Computed values

## 4H-zinc monosulfide, started as P63mc (form 2)
r2SCAN meta-GGA results
remark: doubtful: it includes the strain energy of another functional's geometry
energy relative to the P63mc (form 1) structure: 0.65 meV/atom

## wurtzite carborundum, started as wurtzite
r2SCAN meta-GGA results
remark: doubtful: it includes the strain energy of another functional's geometry
energy relative to the P63mc (form 1) structure: 3.64 meV/atom